First-principles data

At the GGA-PBEsol level, anti-ThCr2Si2-type Gd2BiO2 (+1% [001] uniaxial strain, lateral dimensions fixed) shows an average nearest-neighbour interatomic distance of 2.507 Å, a shortest bond length from Gd to its first coordination sphere of 2.245 Å and a maximum first-shell bond length around gadolinium of 2.245 Å.
At the r²SCAN+D3(BJ)-ATM level, Na3InI6 (R-3) shows a formation energy from the elements of -1.32 eV/atom.
At the GGA-PBEsol level, Cs4H4TeS3 (Cm) (remark: without LO-TO splitting) shows a top zone-centre optical mode of 3957 cm^-1.
At the GGA-PBEsol level, Rb2Na4Ag2S3O (Pm) (remark: doubtful: it relaxed to a cell whose proportions differ from the given one's by over 8%) shows an electron band mass of 0.53 m₀.
At the HSE06+D3(BJ) level, ordered In0.5Ga0.5SeI (Cm) (+1.5% equibiaxial strain in (010), other strain components zero) shows a calculated band-gap energy of 2.03 eV.
At the r²SCAN level, Y2NaAgS4 (Pm) shows a formation energy from the elements of -1.83 eV/atom.
At the PET-MAD-S 1.6 (machine-learned potential) level, Hf2Al (P-62m) (lattice parameters set to Ti2Al values) (remark: without LO-TO splitting) shows a top zone-centre optical mode of 403 cm^-1.
At the DFT-LDA level, Na2HgBr4 (Cmmm) shows a V/N of 27.3 Å3/atom.
According to r²SCAN+SOC, NbCuNi6 (Cmmm) (at 4 GPa) has a V/N of 11.2 Å3/atom.
Experiment gives unstrained MgSiO3 (enstatite (orthorhombic)) a refractive index of 1.65 (at 589 nm, single value). At the HSE06+BSE level, MgSiO3 post-perovskite (ε_[010] = +1%, uniaxial) shows a binding energy Eb of the lowest-energy direct exciton of 0.480 eV, a photon energy of the first optically allowed exciton resonance of 6.446 eV and a refractive index at 589 nm including excitonic effects of 1.810.
At the optPBE-vdW level, ZrW2S5Se (Cm) shows a V/N of 21.1 Å3/atom.
At the r²SCAN level, Sc2InC (R-3m) shows a V/N of 18.5 Å3/atom.